{"compound": "monoclinic HfO2", "system": "aluminum dopant on a hafnium site neighboring the hydrogen interstitial (Al(Hf)–H(i)), total spin moment of 1 μB in the -1 charge state and 0 μB in the -2 charge state, with a metastable structure in the -1 charge state", "method": "HISS", "remark": "one charge is never the lowest (negative U); it has rearranged away from the named sites; such values missed their lab check", "structural relaxation energy of the q = -1 state from the atomic positions of the q = -2 state [eV]": 1.84, "structural relaxation energy of the q = -2 state from the atomic positions of the q = -1 state [eV]": 2.11}
{"compound": "α-quartz SiO2", "space_group": "P3_221", "system": "phosphorus dopant on an oxygen site (P(O)), total spin moment of 1 μB in the +2 charge state and 2 μB in the +1 charge state, with a metastable structure in the +1 charge state", "method": "DD-r2SCAN", "remark": "it has rearranged away from the named sites; such values missed their lab check", "structural relaxation energy of the q = +2 state from the atomic positions of the q = +1 state [eV]": 1.89, "structural relaxation energy of the q = +1 state from the atomic positions of the q = +2 state [eV]": 3.59}